We ran WC on Fe4PtPd3 (C2/m) and found that its density of states N(E) averaged over approximately E_F ± 0.2 eV is 0.642 states/eV per atom, its spin polarization near E_F is -54.09 % and its largest atomic spin magnetic moment is 2.929 μ_B. When tetragonal Hf3 Rh4 V1 (I4/mmm, No. 139) is calculated with r²SCAN (remark: doubtful), the Voigt–Reuss–Hill shear modulus is 29.30 GPa, the Young's modulus (Voigt–Reuss–Hill average) is 83.55 GPa, the elastic constant C11 is 235.0 GPa, the elastic constant C12 is 137.1 GPa, the elastic constant C13 is 187.3 GPa and the elastic constant C33 is 220.5 GPa.